rock-salt NaBr (Fm-3m), -3.6% biaxial strain in the (001) plane
functional: PBE+D3(BJ)
CBM effective mass: 0.31 m_e

VHf2NbO8 (No. 82)
functional: r²SCAN
remark: doubtful
CBM effective mass: 1.59 m_e

BaCaTi2O6 (No. 225), cell parameters taken from BaSrTi2O6
functional: GGA-PBEsol
CBM effective mass: 0.56 m_e

Cs2KLiCl4 (No. 99)
functional: GGA-PBEsol
CBM effective mass: 0.52 m_e

LiInNF (R3m)
functional: PBE+D3(BJ)
CBM effective mass: 0.22 m_e

defect chalcopyrite CdIn2Te4 (I-4)
functional: LDA
CBM effective mass: 0.08 m_e
measured: electron mass = 0.15 m_e (approximate, nearly independent of composition across the CdIn2Se4-CdIn2Te4 alloys, thermoelectric power)

Li2S3 (Cmc21)
functional: GGA-PBEsol
CBM effective mass: 0.60 m_e

rock-salt PbSe (Fm-3m)
functional: r²SCAN
CBM effective mass: 0.15 m_e
measured: electron mass = 0.07 m_e (300 K)

Zn2SeTe (P3m1)
functional: PW91
CBM effective mass: 0.08 m_e

ZrSi5N8 (No. 82)
functional: rev-vdW-DF2
CBM effective mass: 1.01 m_e

sodium trisulfide (Na2S3) (No. 36)
functional: r²SCAN+D3(BJ)
CBM effective mass: 0.52 m_e

TiSiO4 (Cmmm)
functional: GGA-PBE
CBM effective mass: 0.83 m_e

ordered Sc0.625Al0.375N (No. 156)
functional: LDA
CBM effective mass: 0.58 m_e

Pt3PO4F3 (No. 146)
functional: GGA-PBE
CBM effective mass: 0.85 m_e

SiGe (P21/m), -1% biaxial strain in the (001) plane
functional: GGA-PBE
CBM effective mass: 0.27 m_e

Sr2TiSnO6 (No. 225), cell parameters taken from Ba2TiSnO6
functional: GGA-PBE
CBM effective mass: 0.47 m_e

titanium dioxide-II (No. 60)
functional: GFN1-xTB (tight binding)
remark: doubtful
CBM effective mass: 4.17 m_e
measured: TiO2 (anatase, I41/amd): electron mass = 1 m_e (approximate)

BiSbS3, nanosheet
functional: PBE+D3(BJ)
CBM effective mass: 0.18 m_e

ordered Ga1.5Al0.5O3 (No. 8), under uniaxial strain of -3.6% in the [010] direction
functional: GGA-PBE
CBM effective mass: 0.27 m_e

moschelite (mercurous iodide), at 2 gigapascals
functional: LDA (VWN)
CBM effective mass: 0.16 m_e

GaAl2Sb3 (No. 44)
functional: GGA-PBE
CBM effective mass: 0.15 m_e

NaLiMg2F6 (Amm2), at 10 GPa
functional: r²SCAN
CBM effective mass: 0.60 m_e

SrCaZr2O6 (Imm2)
functional: LAK
CBM effective mass: 0.75 m_e

Na2Zr3Cl8 (No. 160)
functional: r²SCAN
CBM effective mass: 3.48 m_e

In2Ge2O7 (Fd-3m)
functional: r²SCAN
CBM effective mass: 0.22 m_e

SrAl2PbO6 (I-42m)
functional: r²SCAN
remark: doubtful: the gap is so narrow that the bands may be inverted
CBM effective mass: 0.28 m_e

Sn2GeSiO8 (No. 143)
functional: GGA-PBEsol
CBM effective mass: 0.50 m_e

YCuSe2 (No. 14), (100) in-plane biaxial strain of +3%
functional: GGA-PBEsol
CBM effective mass: 0.19 m_e

YSc2In2N5 (No. 2)
functional: GGA-PBE
CBM effective mass: 0.45 m_e

ScInSe2Te (R3m)
functional: GGA-PBE
remark: doubtful: the gap is so narrow that the bands may be inverted
CBM effective mass: 0.42 m_e

Sc2GaAlO6 (No. 187), under uniaxial strain of +1.6% in the [0001] direction
functional: GGA-PBE
CBM effective mass: 0.56 m_e

BaSrHf2O6 (No. 123)
functional: LDA
CBM effective mass: 0.45 m_e